First-principles data

HCl adsorbate on the clean (0001) surface of titanium, coverage 0.84 per nm², reacted: split into Cl (on Ti) and H (on Ti), 1 Cl-H bond opened; r²SCAN+rVV10 (remark: the slab's magnetism is unchecked; the slab's magnetism is probably much exaggerated; some Bader basins are ill defined); summed Bader charge over the original adsorbate atoms: -1.52 e
F2 adsorbed on Si(100)-(2×1), with one NH2 and one H on each dimer, and every NH2 on the same side of the row, coverage 0.85 per nm², reacted: split into 2 × F (on Si), 1 F-F bond opened; r²SCAN+rVV10 (remark: some Bader basins are ill defined); summed Bader charge over the original adsorbate atoms: -1.77 e
H₂O₂ on the clean Ti-terminated TiN(111) surface, coverage 1.08 per nm², reacted: split into 2 × OH (on Ti), 1 O-O bond opened; r²SCAN+rVV10 (remark: the slab's magnetism is unchecked; the slab's magnetism is probably much exaggerated); summed Bader charge over the original adsorbate atoms: -1.55 e; Δφ upon adsorption: -0.79 eV; unsigned net spin moment of the adsorbate by Hirshfeld population analysis: 0.06 μB
XeF₂ on clean CoSi₂(111) with a Si-Co-Si trilayer termination, coverage 0.91 per nm², reacted: split into Xe (unbound) and 2 × F (on Si), 2 Xe-F bonds opened; r²SCAN+rVV10; summed Bader charge over the original adsorbate atoms: -1.73 e; Δφ upon adsorption: 0.12 eV
AlHMe2 adsorbed on bare α-Al2O3(0001), coverage 0.73 per nm², reacted: split into AlCH3 (on O), H (on Al) and CH3 (on Al), 1 Al-H and 1 Al-C bonds opened; r²SCAN+rVV10; summed Bader charge over the original adsorbate atoms: 0.19 e; vacuum energy level shift on adsorption: 0.82 eV
F₂ on clean MgO(100), coverage 0.71 per nm², reacted: split into 2 × F (on Mg), 1 F-F bond opened; r²SCAN+rVV10; summed Bader charge over the original adsorbate atoms: -1.85 e; vacuum energy level shift on adsorption: 0.55 eV
SnCl₄ adsorbate on the clean (0001) surface of ruthenium, coverage 0.99 per nm², reacted: split into Sn (on Ru) and 4 × Cl (on Ru), 4 Sn-Cl bonds opened; r²SCAN+rVV10; summed Bader charge over the original adsorbate atoms: -1.52 e; Δφ upon adsorption: -0.28 eV
clean C54-TiSi₂(001) with adsorbed SF₆, coverage 0.64 per nm², reacted: split into SF3 (on Si) and 3 × F (on Ti), 3 S-F bonds opened; r²SCAN+rVV10 (remark: the thin slab distorts; the surface is metastable, as it has a lower form); summed Bader charge over the original adsorbate atoms: -2.18 e; Δφ upon adsorption: 1.24 eV